| Formula | Symmetry | Case | Theory | Remark | Result |
|---|---|---|---|---|---|
| monoclinic ZrO2 | - | lead at the zirconium position (Pb_Zr), total magnetic moment 1 μB for q = +1 and 0 μB for q = 0 | HISS | from an extrapolated curve; such values missed their lab check | structural relaxation energy of the q = +1 state from the atomic positions of the q = 0 state 1.30 eV; S (q = +1, from the q = 0 geometry) 34 |
| cubic CdTe | - | cadmium vacancy defect (Vac_Cd), total magnetic moment 0 μB for q = 0 and 1 μB for q = -1 | r2SCAN meta-GGA | the spin is unsure; one charge is never the lowest (negative U); from an extrapolated curve; such values missed their lab check | structural relaxation energy of the q = 0 state from the atomic positions of the q = -1 state 0.87 eV |
| zinc-blende GaP | F-43m | interstitial P, net spin 0 μB at charge +1 and 1 μB at charge 0, in a metastable form at charge 0 | r2SCAN meta-GGA | such values missed their lab check | structural relaxation energy of the q = +1 state from the atomic positions of the q = 0 state 0.56 eV; S (q = +1, from the q = 0 geometry) 40; effective mode energy in charge state +1, one-dimensional +1/0 configuration coordinate 14 meV; structural relaxation energy of the q = 0 state from the atomic positions of the q = +1 state 0.24 eV; S (q = 0, from the q = +1 geometry) 16; effective mode energy in charge state 0, one-dimensional +1/0 configuration coordinate 13 meV |
| β-Ga2O3 | C2/m | defect pair of sulfur at the oxygen position and an oxygen vacancy defect (S_O–Vac_O), at O sites with 3 Ga neighbors (average 1.91 Å) and 4 Ga neighbors (average 2.01 Å), spin moment 0 μB in the +2 charge state and 1 μB in the +1 charge state, with the +1 charge state in a metastable structure | r2SCAN meta-GGA | one charge is never the lowest (negative U); one charge would lose its carrier to a band; from an extrapolated curve; such values missed their lab check | structural relaxation energy of the q = +1 state from the atomic positions of the q = +2 state 0.58 eV; S (q = +1, from the q = +2 geometry) 23 |
| corundum (Al2O3) | - | carbon at the oxygen position (C_O), total magnetic moment 1 μB for q = +5 and 0 μB for q = +4, metastable configuration at q = +4 | r2SCAN meta-GGA | it has rearranged away from the named sites; one charge is never the lowest (negative U); the same atoms are lower as another defect; an unsure charge correction; one charge would lose its carrier to a band; from an extrapolated curve; such values missed their lab check | structural relaxation energy of the q = +5 state from the atomic positions of the q = +4 state 1.73 eV; S (q = +5, from the q = +4 geometry) 31 |
| 4H-SiC | P63mc | Sc on Si's site next to a vacancy of C, on the hexagonal site of C and the quasi-cubic site of Si, net spin 1 μB at charge 0 and 0 μB at charge -1 | HSE06 hybrid DFT | the spin is unsure; such values missed their lab check | structural relaxation energy of the q = 0 state from the atomic positions of the q = -1 state 0.44 eV; S (q = 0, from the q = -1 geometry) 8.4; effective mode energy in charge state 0, one-dimensional 0/-1 configuration coordinate 45 meV; structural relaxation energy of the q = -1 state from the atomic positions of the q = 0 state 0.41 eV; S (q = -1, from the q = 0 geometry) 7.7; effective mode energy in charge state -1, one-dimensional 0/-1 configuration coordinate 47 meV |
| diamond cubic Si | Fd-3m | As on Si's site next to interstitial Cl, net spin 1 μB at charge +1 and 0 μB at charge 0, in a metastable form at charge +1 | r2SCAN meta-GGA | it has rearranged away from the named sites; one charge is never the lowest (negative U); one charge would lose its carrier to a band; from an extrapolated curve; such values missed their lab check | structural relaxation energy of the q = +1 state from the atomic positions of the q = 0 state 0.23 eV; S (q = +1, from the q = 0 geometry) 15 |
| ferroelectric orthorhombic HfO2 | - | tungsten at the hafnium position (W_Hf), total magnetic moment 1 μB for q = +1 and 2 μB for q = 0 | r2SCAN meta-GGA | such values missed their lab check | structural relaxation energy of the q = +1 state from the atomic positions of the q = 0 state 0.87 eV; S (q = +1, from the q = 0 geometry) 17; effective mode energy in charge state +1, one-dimensional +1/0 configuration coordinate 44 meV; structural relaxation energy of the q = 0 state from the atomic positions of the q = +1 state 0.88 eV; S (q = 0, from the q = +1 geometry) 17; effective mode energy in charge state 0, one-dimensional +1/0 configuration coordinate 43 meV |